{"formula": "VZnCd2Sn3", "sg": "C2/m", "xc": "HSE06", "remark": "not the ground state", "N(E) within ~0.2 eV of E_F [states/eV per atom]": 0.374, "spin polarisation in the vicinity of the Fermi level [%]": -2.69, "maximum local spin moment [μB]": 2.767}
{"formula": "PdHF₆", "sg": "C2/m", "xc": "rMS-RPBEl", "N(E) within ~0.2 eV of E_F [states/eV per atom]": 0.639}
{"formula": "Ti₂Ag₅", "sg": "I4/mmm", "case": "+1.5% uniaxial strain along [100]", "xc": "r2SCAN", "N(E) within ~0.2 eV of E_F [states/eV per atom]": 0.386, "ΔE vs. the undeformed cell [meV atom⁻¹]": 0.659, "axial stress under uniaxial loading (tensile positive) [GPa]": 0.994}
{"formula": "Al", "case": "+3.38% shear strain between [001] and [110]", "xc": "AM05", "N(E) within ~0.2 eV of E_F [states/eV per atom]": 0.380, "mean magnitude of the group velocity on the Fermi surface [10⁵ m/s]": 14.65}
{"formula": "TiRu₃", "sg": "I4/mmm", "xc": "r2SCAN", "N(E) within ~0.2 eV of E_F [states/eV per atom]": 1.156, "mean magnitude of the group velocity on the Fermi surface [10⁵ m/s]": 3.518, "G_H [GPa]": 97.12, "E_VRH [GPa]": 259.7, "C11 [GPa]": 333.0, "C12 [GPa]": 255.0}
{"formula": "WCo₃", "sg": "P6̄m2", "xc": "HSE06", "remark": "doubtful: the run may have ended in a false, metastable or unconverged electronic or spin state", "N(E) within ~0.2 eV of E_F [states/eV per atom]": 0.603, "spin polarisation in the vicinity of the Fermi level [%]": -52.59}
{"formula": "ZrW₂C₃", "sg": "Immm", "xc": "rev-vdW-DF2", "N(E) within ~0.2 eV of E_F [states/eV per atom]": 0.434}
{"formula": "CaCoNiSn₂", "sg": "I4̄m2", "xc": "optPBE-vdW", "N(E) within ~0.2 eV of E_F [states/eV per atom]": 0.672, "spin polarisation in the vicinity of the Fermi level [%]": -7.00, "maximum local spin moment [μB]": 0.871}
{"formula": "InSbH₆", "sg": "Fm3̄m", "xc": "r2SCAN", "N(E) within ~0.2 eV of E_F [states/eV per atom]": 0.115}
{"formula": "Co₂AgSn₄", "sg": "R3̄m", "xc": "OFR2", "N(E) within ~0.2 eV of E_F [states/eV per atom]": 0.541}
{"formula": "SrPd₂GeP", "sg": "I4mm", "xc": "LDA", "N(E) within ~0.2 eV of E_F [states/eV per atom]": 0.468}
{"formula": "SrCa₃Ir₂Ag₂N₂", "sg": "Fmmm", "xc": "r2SCAN", "N(E) within ~0.2 eV of E_F [states/eV per atom]": 0.398, "G_H [GPa]": 43.16, "E_VRH [GPa]": 110.4, "ν (Hill average)": 0.278, "longitudinal sound speed in the polycrystalline material [km/s]": 4.503, "polycrystalline transverse sound velocity [km/s]": 2.495}